{"formula": "H interstitial in a TaN(001)/amorphous HfO2/TaN(001) stack", "case": "3.2 Å inside the electrode from interface 1, 8.0×10¹³ per cm²", "xc": "hybrid DFT (HSE06)", "remark": "one site in one model", "Bader charge of the H atom [e]": -0.56}
{"formula": "hafnon (hafnium orthosilicate)", "case": "point defect H_O", "xc": "DFT (r2SCAN)", "remark": "this charge state isn't settled", "Bader charge of the H atom (defect charge -2) [e]": -0.58, "Bader charge of the H atom (defect charge -3) [e]": -0.62}
{"formula": "cubic boron arsenide", "case": "point defect H_As", "xc": "DFT (r2SCAN)", "Bader charge of the H atom (defect charge -1) [e]": -0.60}
{"formula": "wurtzite CdS", "sg": "P63mc", "case": "H on S's site", "xc": "r2SCAN+rVV10", "Bader charge of the H atom (defect charge +1) [e]": -0.41, "Bader charge of the H atom (defect charge -1) [e]": -0.40}
{"formula": "tetragonal magnesium fluoride", "case": "point defect H_i", "xc": "DFT (r2SCAN)", "Bader charge of the H atom (defect charge +1) [e]": 0.73, "Bader charge of the H atom (defect charge -1) [e]": -0.75}
{"formula": "baddeleyite-type hafnium dioxide", "case": "point defect H_i", "xc": "DFT (r2SCAN)", "Bader charge of the H atom (defect charge +1) [e]": 0.59, "Bader charge of the H atom (defect charge -1) [e]": -0.53}